With harmonic transition-state theory on rev-vdW-DF2, we obtain for CH$_3$CH(CH$_2$)CH$_3$(a) → CH$_3$C(CH$_2$)CH$_3$(a) + H(a) on the Al-terminated (110) face of Al$_3$Ti (remark: this method missed its lab check on barriers) a log10 k$_f$(200 °C) in s⁻¹ of 3.8, a log10 k$_f$(300 °C) in s⁻¹ of 5.4, a log10 k$_f$(400 °C) in s⁻¹ of 6.6 and a log10 of the reverse reaction rate per site in s⁻¹ at unit coverages and 300 °C of 6.7. With harmonic transition-state theory on RPBE//rev-vdW-DF2, we obtain for HN(CH$_3$)$_2$* → N(CH$_3$)$_2$* + H* on the Si-terminated C54-TiSi$_2$(111) surface a log10 k$_f$(200 °C) in s⁻¹ of 3.2, a log10 k$_f$(300 °C) in s⁻¹ of 4.9, a log10 k$_f$(400 °C) in s⁻¹ of 6.0, a log10 of the reverse reaction rate per site in s⁻¹ at unit coverages and 300 °C of 5.8 and a log₁₀ of the surface reaction probability per collision from the gas phase at 300 °C of -9.5. With harmonic transition-state theory on r2SCAN+rVV10//rev-vdW-DF2, we obtain for the RuHF4* + H* → RuF4* + H2* step on the (0001) surface of Ru (remark: the same calculation in rev-vdW-DF2 missed its lab check on barriers; a much lower path may exist; DFT didn't follow the whole path) a common logarithm of the rate constant of the forward reaction in s⁻¹ per site, at 200 °C and unit coverages of -0.4, a common logarithm of the rate constant of the forward reaction in s⁻¹ per site, at 300 °C and unit coverages of 2.0, a common logarithm of the rate constant of the forward reaction in s⁻¹ per site, at 400 °C and unit coverages of 3.7 and a log10 of the reverse reaction rate per site in s⁻¹ at unit coverages and 300 °C of 3.6. Calculations on the elementary step CCHCHCHC* + * → CHCHCHC* + C* on Rh(111) with harmonic transition-state theory on RPBE//rev-vdW-DF2 yield a log10 k$_f$(200 °C) in s⁻¹ of -5.2, a log10 k$_f$(300 °C) in s⁻¹ of -2.0, a log10 k$_f$(400 °C) in s⁻¹ of 0.2 and a log10 of the reverse reaction rate per site in s⁻¹ at unit coverages and 300 °C of 4.3. Calculations on the H-elimination step cyclo[C(CH$_2$CH$_3$)CH$_2$CH$_2$CH$_2$CH$_2$CH]* → cyclo[C(CH$_2$CH$_3$)CH$_2$CH$_2$CH$_2$CHCH]* + H* on an Mo(321) slab with harmonic transition-state theory on RPBE//rev-vdW-DF2 yield a log10 k$_f$(200 °C) in s⁻¹ of 11.0, a log10 k$_f$(300 °C) in s⁻¹ of 11.4, a log10 k$_f$(400 °C) in s⁻¹ of 11.7, a log10 of the reverse reaction rate per site in s⁻¹ at unit coverages and 300 °C of 2.7 and a log₁₀ of the surface reaction probability per collision from the gas phase at 300 °C of -3.9. Calculations on the reaction Ni(dmap)* → Ni(CH3N(CH3)CH2C(CH3)O)* + H* on Ni/Si-terminated NiSi(010) (axes b < a < c) (dmap: 1-dimethylamino-2-propoxide) with harmonic transition-state theory on RPBE//rev-vdW-DF2 (remark: the barrier may be too low, as DFT didn't follow the whole path) yield a log10 k$_f$(200 °C) in s⁻¹ of -2.0, a log10 k$_f$(300 °C) in s⁻¹ of 0.6, a log10 k$_f$(400 °C) in s⁻¹ of 2.5 and a log10 of the reverse reaction rate per site in s⁻¹ at unit coverages and 300 °C of 4.4. With harmonic transition-state theory on rev-vdW-DF2, we obtain for SiHCl$_2$(a) → SiCl$_2$(a) + H(a) on the Si-terminated (10$\bar{1}$2) face of TaSi$_2$ (remark: this method missed its lab check on barriers) a log10 k$_f$(200 °C) in s⁻¹ of 11.6, a log10 k$_f$(300 °C) in s⁻¹ of 11.9, a log10 k$_f$(400 °C) in s⁻¹ of 12.1 and a log10 of the reverse reaction rate per site in s⁻¹ at unit coverages and 300 °C of 10.5. Calculations on CH$_2$CH* dissociation into CH$_2$* and CH* on the N/Ti-terminated TiN(100) surface with harmonic transition-state theory on optB88-vdW//rev-vdW-DF2 (remark: the same calculation in rev-vdW-DF2 missed its lab check on barriers) yield a log10 k$_f$(200 °C) in s⁻¹ of -11.1, a log10 k$_f$(300 °C) in s⁻¹ of -7.1, a log10 k$_f$(400 °C) in s⁻¹ of -4.2 and a log10 of the reverse reaction rate per site in s⁻¹ at unit coverages and 300 °C of 9.4. With harmonic transition-state theory on rev-vdW-DF2, we obtain for the reaction Ir(EtCp)(chd)* → Ir(cyclo[CH2CHCHCHCHCH])(EtCp)* + H* on Ir(111) (chd: 1,3-cyclohexadiene) (remark: this method missed its lab check on barriers) a log10 k$_f$(200 °C) in s⁻¹ of 8.6, a log10 k$_f$(300 °C) in s⁻¹ of 9.6, a log10 k$_f$(400 °C) in s⁻¹ of 10.2, a log10 of the reverse reaction rate per site in s⁻¹ at unit coverages and 300 °C of -13.9 and a log₁₀ of the surface reaction probability per collision from the gas phase at 300 °C of 0.0. With harmonic transition-state theory on rev-vdW-DF2, we obtain for the reaction Sc(cyclo[C(CH2)CHCHCHCH])* → Sc* + cyclo[C(CH2)CHCHCHCH]* on Al/Sc-terminated Al3Sc(111) precovered with 12.1 N per nm² (1.16 nm² cell) (remark: this method missed its lab check on clean surfaces' barriers; the surface itself rearranges; the layer rearranges into a lower form than its reference; the layer has a lower arrangement that the search missed; counts from the reactant's rearranged layer; the top may be too high, as its layer is in a higher form than the reactant's; may include a further rebuilding of the surface) a log10 k$_f$(200 °C) in s⁻¹ of -15.8, a log10 k$_f$(300 °C) in s⁻¹ of -10.8 and a log10 k$_f$(400 °C) in s⁻¹ of -7.3. With harmonic transition-state theory on rev-vdW-DF2, we obtain for the reaction Ni(CH3NC(CH3)NCH2)* → Ni* + CH3NC(CH3)NCH2* on Ni-terminated δ-Ni2Si(100) (axes b < a < c) (remark: this method missed its lab check on barriers) a log10 k$_f$(200 °C) in s⁻¹ of 9.4, a log10 k$_f$(300 °C) in s⁻¹ of 10.0, a log10 k$_f$(400 °C) in s⁻¹ of 10.5 and a log10 of the reverse reaction rate per site in s⁻¹ at unit coverages and 300 °C of 9.7. With harmonic transition-state theory on optB88-vdW//rev-vdW-DF2, we obtain for SiCl$_2$F_ads → SiCl$_2$_ads + F_ads on silicon-terminated tetragonal MoSi$_2$(112) (remark: the same calculation in rev-vdW-DF2 missed its lab check on barriers; the saddle has no imaginary mode on a rigid slab) a log10 k$_f$(200 °C) in s⁻¹ of 6.8, a log10 k$_f$(300 °C) in s⁻¹ of 7.7, a log10 k$_f$(400 °C) in s⁻¹ of 8.3 and a log10 of the reverse reaction rate per site in s⁻¹ at unit coverages and 300 °C of 6.5. Calculations on the elementary step CH$_3$CH(CH$_2$)NC(CH$_3$)NCH(CH$_3$)CH$_3$* → CH$_3$CH(CH)NC(CH$_3$)NCH(CH$_3$)CH$_3$* + H* at the Al/Co-terminated (110) surface of CoAl with harmonic transition-state theory on RPBE//rev-vdW-DF2 (remark: the program warned about an electronic state) yield a log10 k$_f$(200 °C) in s⁻¹ of 9.7, a log10 k$_f$(300 °C) in s⁻¹ of 10.4, a log10 k$_f$(400 °C) in s⁻¹ of 10.8 and a log10 of the reverse reaction rate per site in s⁻¹ at unit coverages and 300 °C of 7.8. Calculations on the cyclo[C(CH$_2$CH$_3$)CH$_2$CH$_2$CH$_2$CH](a) → cyclo[C(CH$_2$CH$_3$)CH$_2$CH$_2$CHCH](a) + H(a) step on a NiSi$_2$(111) slab with Si termination with harmonic transition-state theory on RPBE//rev-vdW-DF2 (remark: the reactant is unbound in this method, so this means little) yield a log10 k$_f$(200 °C) in s⁻¹ of 6.0, a log10 k$_f$(300 °C) in s⁻¹ of 7.4 and a log10 k$_f$(400 °C) in s⁻¹ of 8.4. Calculations on the reaction N2H4* + F* → NH2NH* + HF* on Mo/N-terminated β-Mo2N(001) with harmonic transition-state theory on RPBE//rev-vdW-DF2 (remark: a lower minimum lies just before the saddle) yield a common logarithm of the rate constant of the forward reaction in s⁻¹ per site, at 200 °C and unit coverages of 1.6, a common logarithm of the rate constant of the forward reaction in s⁻¹ per site, at 300 °C and unit coverages of 3.6 and a common logarithm of the rate constant of the forward reaction in s⁻¹ per site, at 400 °C and unit coverages of 5.0. With harmonic transition-state theory on optB88-vdW//rev-vdW-DF2, we obtain for the reaction Co(iPr-amd)2* + H* → Co(iPr-amd)* + HiPr-amd* on Si-terminated CoSi2(111) (HiPr-amd: N,N'-diisopropylacetamidine, iPr-amd: N,N'-diisopropylacetamidinate) (remark: the same calculation in rev-vdW-DF2 missed its lab check on barriers; the path may rise further; the barrier may be far too high, as the path may not begin at the reactant's lowest pose; only an estimate, as no saddle converged) a common logarithm of the rate constant of the forward reaction in s⁻¹ per site, at 200 °C and unit coverages of 0.9, a common logarithm of the rate constant of the forward reaction in s⁻¹ per site, at 300 °C and unit coverages of 3.3, a common logarithm of the rate constant of the forward reaction in s⁻¹ per site, at 400 °C and unit coverages of 4.9 and a log10 of the reverse reaction rate per site in s⁻¹ at unit coverages and 300 °C of -17.0.